First-principles data

Calculations on the point defect In(Zn) (site 2 of 3) in HgZn3Se2Te2 (R3m) (1/12 substitution) with MACE-MPA-0 (machine-learned potential) (remark: doubtful) yield a ΔE_sub of 0.46 eV.

With MVS, we obtain for Mg3Hf2ZrNi3 (Amm2) a N(E) within ~0.4 eV of EF of 0.750 states/eV per atom.

With LDA, we obtain for the point defect Cl(Se) (next to 1 Mn and 2 P) in MnPSe4 (C2/m) (1/24 substitution) a N(E) within ~0.4 eV of EF of 0.347 states/eV per atom, a spin polarisation in the vicinity of the Fermi level of 19.09 %, a net μ_spin per cell of 13.74 μB and a max. atomic spin moment ms of 3.142 μB.

With r2SCAN, we obtain for Co2PdNiGe8 (C2) a mean separation ⟨d⟩ between cobalt and its 9 closest neighbors of 2.483 Å and a mean separation ⟨d⟩ between palladium and its 9 closest neighbors of 2.592 Å.

Calculations on a (111) slab of Co6BSn2 (Fm-3m) (17.2 Å slab) with r²SCAN+rVV10 yield a N(E) within ~0.2 eV of EF of 0.452 states/eV per atom, a spin polarisation in the vicinity of the Fermi level of -18.84 % and a max. atomic spin moment ms of 1.663 μB.

With r2SCAN, we obtain for the point defect Na(V) in B2 VRu (1/16 substitution) a N(E) within ~0.4 eV of EF of 1.253 states/eV per atom.

With LDA, we obtain for the (100) surface of CaNiAgGe (P4/nmm) (7.9 Å film) a N(E) within ~0.2 eV of EF of 0.426 states/eV per atom.

Calculations on the point defect Cd(Zn) in Mg3ZnO4 (Imm2) (1/4 substitution) with LDA yield a computed largest energy gap near the Fermi level of 1.743 eV and a computed HOMO-LUMO gap of 1.743 eV.

With r²SCAN+SOC, we obtain for a (100) slab of Pt3In (I4/mmm) (6.1 Å slab) a N(E) within ~0.2 eV of EF of 0.777 states/eV per atom.

Calculations on the point defect W(Sr) (5-fold site) in Sr5O4 (I4/m) (1/20 substitution) with HISS yield a computed largest energy gap near the Fermi level of 0.665 eV, a computed HOMO-LUMO gap of 0.665 eV and a net μ_spin per cell of 4 μB.

Calculations on the (11-20) surface of Ta3NbC2N2 (P-6m2) (4.5 Å film) with r2SCAN yield a N(E) within ~0.2 eV of EF of 0.705 states/eV per atom.

Calculations on a (110) slab of V5Sb4 (I4/m) (20.7 Å slab) with LDA yield a WF of 4.55 eV.

Calculations on an atomically thin sheet of WReS2Se2 (Cm) (thickness of 2 layers) with MS-B86bl yield an optical absorption of the free-standing film at λ = 589 nm of 9.056 % and an optical absorption of the free-standing film at λ = 193 nm of 25.93 %.

Calculations on the neutral point defect V(Si) in SrRhGe2Si (I4mm) (45-atom simulation cell, with respect to the elemental phases) with r2SCAN (remark: doubtful) yield an energy of formation of 1.36 eV.

With r2SCAN, we obtain for Ni substituting for Ge in orthorhombic MgGeN2 (Pna21) (1 in 8) a cell length a of 5.512 Å, a lattice parameter b of 6.601 Å, a c-axis length of 5.174 Å, a mean distance between the dopant and its 4 nearest neighbours of 1.893 Å and a relative change in volume per atom of 0.252 %.

Calculations on the neutral point defect V(Ti) (next to 4 C and 2 O) in Ti4C3O (Cmmm) (32-atom host supercell) with vdW-DF3-opt2 yield a N(E) within ~0.4 eV of EF of 0.275 states/eV per atom.